First-principles data

crystal; symmetry; case; theory; remark; Voronoi spin population of the atom [electrons]
monoclinic HfO₂; P2₁/c; pair made of Si replacing Hf and Lu replacing Hf, charge 0, spin 1/2, about C1 symmetry, nucleus: Hf with 7 O at 2.02 to 2.32 Å, 2.11 Å from the atom with the most spin; PBEsol on HSE06 geometries; a lower, rearranged state exists; 0.000
4H-SiC; -; pair made of Sc replacing Si and Al replacing Si, 4H polytype, charge -1, spin 1/2, on the hexagonal site of Si and the quasi-cubic site of Si, about Cs symmetry, nucleus: C with 3 Si at 1.85 Å and 1 Al at 1.95 Å, 3.08 Å from the atom with the most spin, mean of 2 alike; r2SCAN on HSE06 geometries; -; 0.026